compound; symmetry; system; theory; remark; result
adsorbed SiHCl3 on a bare monoclinic ZrO2 (-111) surface; -; undissociated, 0.75 molecules/nm²; r2SCAN+rVV10; at best metastable, as a reacted form is lower in r2SCAN+rVV10; "net charge of the adsorbed species by Bader partitioning 0.10 e; ΔE_vac on adsorption 0.54 eV"
osmium; P63/mmc, hexagonal; freestanding [0001]-oriented nanowire, 0.64 nm in diameter,, temperature 300 K, axial current flow, 10 atoms in the 1D unit cell; RPBE on rescaled r2SCAN geometries; "not checked against measurements; functionals differ widely on its moments"; "ballistic conductance Gb with EF shifted by -0.2 eV 6.48 G₀; ballistic conductance Gb with EF shifted by -0.1 eV 6.57 G₀; ballistic conductance Gb with EF shifted by +0.1 eV 5.40 G₀; ballistic conductance Gb with EF shifted by +0.2 eV 5.40 G₀"
reaction TiI* → Ti* + I* on Si-terminated C54-TiSi2(111); -; -; RPBE//rev-vdW-DF2; the top lies below the separated reactants or products; transition-state energy relative to the adsorbed reactant 0.84 eV
pristine RuAl(110); -; "surface Ru atom (bonded to 6 Al and 4 Ru, and to Al of the adsorbate; level with the adsorbate-free surface's top heavy atom) beside reacted AlMe2(OiPr) (split into C4H10AlO (on Al and Ru) and CH3 (on Ru)), surface concentration Γ = 1.00 nm⁻²"; RPBE ΔSCF on r2SCAN+rVV10 geometries; "its lab check passed, but had no case like this; other products may be lower"; EB(Ru 3d5/2) − EB(substrate Ru 3d5/2) -0.12 eV
PtSrSi; P213, cubic; r2SCAN-optimized geometry; LAK + Boltzmann transport with a constant mean free path; the same calculation in r2SCAN missed its lab check; ordinary low-field Hall coefficient RH at 295 K (negative for electrons) 11.5 ×10⁻¹⁰ m³/C
gaseous ReO3(NEt2); -; -; PBE0-D3(BJ); -; "dipole moment 5.53 D; E_HOMO -7.70 eV; calculated E_LUMO − E_HOMO 5.23 eV; ZPVE 392.0 kJ mol⁻¹; standard entropy S° at 298 K 451 J/(mol K); strongest IR band position (harmonic) 1005 1/cm"
antipolar orthorhombic (Pbca) HfO2 with Al on 6.25% of the cation sites and compensating vacancies on 1.56% of the O sites, with the dopants filling adjacent cation planes in turn, normal to the polar phase's c axis; -; relaxed lattice, Hf30Al2O63 simulation cell; HSE06 on r2SCAN+rVV10 geometries; not checked against measurements; relative energy with respect to the ferroelectric Pca2_1 phase 3.5 meV per formula unit
low-k organosilicate glass (SiCOH) with a 1:1 CH3:Si ratio (Si22C22O33H66 supercell); -; one H2 molecule, at one supercell's bottleneck, with a closest H–H contact of 2.34 Å and its centre 2.02 Å from the nearest atom of the empty host; r2SCAN on r2SCAN+rVV10 geometries; "not checked against measurements; the glass is a bond-switching model"; "activation energy for permeation, from the gas phase to the top of the easiest path through the glass 0.14 eV; diffusion energy barrier ΔE_diff (top of the easiest pathway through the glass, with the lowest-energy site as zero) 0.18 eV"
amorphous HfO2 with 6.7 OH/nm²; -; "reaction C3H9Si* + H2O → C3H10OSi + H* at a full inhibitor layer of (diethylamino)trimethylsilane (bound by SiMe3(NEt2) + H* → SiC3H9* + C4H11N; 2.5 per nm²), lateral cell area 1.19 nm², under 10 Pa of gas"; transition-state theory on ωB97M-V//r2SCAN+rVV10; "r2SCAN+rVV10 missed its lab check on layers' densities and losses; one patch of a glass that a learned potential made; the loss may only thin the layer; with estimated vibrations"; "base-10 logarithm of the per-site net rate in s⁻¹ at 150 °C, assuming no competing reactions -14.4; base-10 logarithm of the per-site net rate in s⁻¹ at 250 °C, assuming no competing reactions -11.6; base-10 logarithm of the per-site net rate in s⁻¹ at 350 °C, assuming no competing reactions -9.6; base-10 logarithm of the per-site net rate in s⁻¹ at 450 °C, assuming no competing reactions -8.2"
non-crystalline Si3N4 with 4.3 surface NH2 and 4.3 surface NH per square nanometer; -; "reaction [C2H2N3]* + HfCp(NMe2)3 → NMe2* + [C2H2N3]Hf(C5H5)(NMe2)2 (HfCp(NMe2)3 = (cyclopentadienyl)tris(dimethylamido)hafnium) at a full inhibitor layer of 1,2,4-triazole (bound by triazole + NH2* → C2H2N3* + NH3; 3.4 per nm²), less one molecule per cell,, cell footprint 1.16 nm²"; HSE06-D3(BJ)//r2SCAN+rVV10; "not checked against measurements; its edge-sharing tetrahedra may be unusually reactive; one patch of a glass that a learned potential made; the slab has a lower form"; "reaction energy to the adsorbed products, relative to the separated reactants -1.38 eV; reaction energy from the separated reactants to the separated products -0.73 eV"
gas-phase dissociation GaMe2(NSi2H6)⁺ → GaMe(NSi2H6) + CH3⁺; -; -; ωB97M-V//ωB97X-D3(BJ); not checked against measurements; energy of dissociation at 0 K 4.45 eV
SiGe (F-43m) with In replacing 3.12% of the Ge atoms (7.3×10²⁰ cm⁻³); -; ordered alloy, neutral dopants in a periodic supercell, undoped r2SCAN lattice parameters, without SOC; r²SCAN; not checked against measurements; free-hole count per dopant 1
elemental gallium; Cmcm, orthorhombic; geometry optimized at the r²SCAN level, axis convention a < c < b; r²SCAN; the lattice has imaginary phonons at 295 K in one or more functionals; "ρ₀λ product along a (constant mean free path approximation) 8.35 ×10⁻¹⁶ Ω m²; ρλ along the b axis at constant λ 8.19 ×10⁻¹⁶ Ω m²; c-axis ρ₀λ figure of merit in the constant-mean-free-path approximation 5.65 ×10⁻¹⁶ Ω m²; constant-mean-free-path ρλ (harmonic mean over the three principal axes) 7.16 ×10⁻¹⁶ Ω m²"
Mo2Hf; Fd-3m, cubic; no grain boundaries, completely diffuse surface scattering, orientation average; r2SCAN + a Boltzmann size-effect model; "not checked against measurements; its bulk resistivity comes from a calculation that missed its lab check"; "thin-film resistivity at 295 K and 5 nm thickness 23.4 μΩ·cm; thin-film resistivity at 295 K and 10 nm thickness 17.8 μΩ·cm; thin-film resistivity at 295 K and 20 nm thickness 14.8 μΩ·cm; thin-film resistivity at 295 K and 50 nm thickness 13.0 μΩ·cm"
one Rh atom on a free-standing pristine ZrS2 monolayer with the octahedral 1T structure; -; -; RPBE on r2SCAN+rVV10 geometries; the same calculation in r2SCAN+rVV10 missed its lab check; maximum binding energy over all sites, relative to the free atom (positive = bound) 3.97 eV
6-atom manganese nucleus on the clean AlN(10-10) surface; -; minimum-energy configuration found, non-reacted with the surface; r2SCAN+rVV10; "this method missed its lab check; a larger cell may hold a lower, longer shape"; "per-atom dissociation energy of the supported cluster into isolated adatoms 0.44 eV; energy cost of splitting off one atom as an isolated adatom 0.09 eV; per-atom atomisation energy of the adsorbed cluster into gas-phase atoms, leaving the clean slab 2.70 eV; splitting energy into 4-atom + 2-atom adsorbed clusters 0.73 eV; splitting energy into 3-atom + 3-atom adsorbed clusters 1.52 eV"